Calculated properties

AlHCl2(ads) on NiAl(100) with Al termination by rev-vdW-DF2 -> minimum Al-Al bond length between adsorbate and surface 2.53 angstrom, smallest bond length between Cl of the adsorbate and Al of the surface 2.35 angstrom, Al–Cl bond length in the adsorbate 2.38 angstrom, Al–H bond length in the adsorbate 1.59 angstrom